Simulation summary

the gas-phase dissociative electron attachment e⁻ + InH(NEt2) → InH + NEt2⁻ was studied in ωB97M-V//ωB97X-D3(BJ) (remark: not checked against measurements), where its thermochemical threshold energy at 0 K equals 0.37 eV.
the gas-phase dissociative electron attachment e⁻ + Ru(OAc) → Ru⁻ + OAc was studied in ωB97M-V//ωB97X-D3(BJ) (remark: not checked against measurements; an atom's spin-orbit lowering may be too small), where its thermochemical threshold energy at 0 K equals 2.97 eV.
Within CCSD(T)//ωB97X-D3(BJ), the HCO⁺ + OH⁻ channel in the electron-impact ion-pair dissociation of gas-phase HCOOH (parent molecule: formic acid) (remark: not checked against measurements) is found to have a thermochemical threshold energy at 0 K of 10.95 eV.
Within r2SCAN-D4//ωB97X-D3(BJ), Ir–I bond cleavage on electron attachment to gas-phase IrI giving I⁻ and neutral Ir (remark: not checked against measurements) is found to have a thermochemical threshold energy at 0 K of -0.25 eV.
the gas-phase ion-pair formation e⁻ + Sn(NMe2)3 → Sn(NMe2)2⁺ + NMe2⁻ + e⁻ was studied in PBE0-D3(BJ)//ωB97X-D3(BJ) (remark: not checked against measurements), where its thermochemical threshold energy at 0 K equals 7.38 eV.
Within B2GP-PLYP-D3(BJ)//ωB97X-D3(BJ), the gas-phase DEA channel ZrCl$_4$(C$_2$H$_4$) + e⁻ → ZrCl$_4$⁻ + C$_2$H$_4$ (remark: not checked against measurements) is found to have a thermochemical threshold energy at 0 K of -1.28 eV.
Within B2GP-PLYP-D3(BJ)//ωB97X-D3(BJ), the gas-phase dissociative ionization e⁻ + Ru(EtCp) → Ru + EtCp⁺ + 2 e⁻ (remark: not checked against measurements; an atom's spin-orbit lowering may be too small; a ground state's spin is unsure) is found to have a thermochemical threshold energy at 0 K of 11.25 eV.
Within ωB97M-V//ωB97X-D3(BJ), the gas-phase dissociative electron attachment e⁻ + isoprene → CH3CCH2⁻ + C2H3 (parent molecule: 2-methyl-1,3-butadiene) (remark: not checked against measurements) is found to have a thermochemical threshold energy at 0 K of 4.13 eV.
the gas-phase DEA channel ScCl$_3$(NH$_3$) + e⁻ → ScCl$_3$⁻ + NH$_3$ was studied in B2GP-PLYP-D3(BJ)//ωB97X-D3(BJ) (remark: not checked against measurements), where its thermochemical threshold energy at 0 K equals -0.16 eV.
the gas-phase dissociative electron attachment e⁻ + IrCp(OH2) → IrCp⁻ + H2O was studied in B2GP-PLYP-D3(BJ)//ωB97X-D3(BJ) (remark: not checked against measurements; a ground state's spin is unsure), where its thermochemical threshold energy at 0 K equals -0.22 eV.
Within ωB97M-V//ωB97X-D3(BJ), the gas-phase dissociative ionization e⁻ + Sn(allyl)Cl3 → Sn(allyl)Cl2⁺ (rearranged) + Cl + 2 e⁻ (remark: not checked against measurements) is found to have a thermochemical threshold energy at 0 K of 10.77 eV.
Within ωB97M-V//ωB97X-D3(BJ), the gas-phase EI fragmentation Zn(O$_2$CH) + e⁻ → [O$_2$CH]⁺ (rearrangement ion) + Zn + 2e⁻ (remark: not checked against measurements) is found to have a thermochemical threshold energy at 0 K of 9.61 eV.